Formula; Symmetry; Case; Theory; Result
Ti2Fe2Rh2GaAl; P-4m2; neutral Ti-on-Fe antisite, 32-atom cell, from the pure elements; GGA-PBEsol; E_f 1.29 eV
AgHfMgZr; No. 99; -; r²SCAN; "cell length a 3.195 angstrom; cell length c 8.215 angstrom; mass density 7.956 g cm⁻³; mean nearest-neighbour distance 2.942 angstrom; shortest interatomic contact 2.847 angstrom"
ordered In0.5Ga1.5NSb; No. 160; -; HSE; DOS within ~0.4 eV of EF 0.143 states/eV per atom
TiS; P63/mmc; (11-20) surface, 4.8 Å film; HSE; work function φ 3.58 eV